{"formula": "MgNi2In2", "sg": "P-3m1", "xc": "DFT-r2SCAN", "interband ε2 (3 eV)": 14, "interband ε2 (5 eV)": 7.7}
{"formula": "ZrFeSi", "sg": "P4/nmm", "xc": "DFT-r2SCAN", "interband ε2 (3 eV)": 12, "interband ε2 (5 eV)": 9.1}